DFT results

| formula | symmetry | functional | calculated band gap in the presence of spin-orbit coupling [eV] |
|---|---|---|---|
| hexagonal BaAg3Au2 intermetallic | P6/mmm, #191 | r2SCAN | 0.00 |
| trigonal rubidium potassium mercury fluoride Rb3KHg2F9 | P-3m1, #164 | r2SCAN | 0.00 |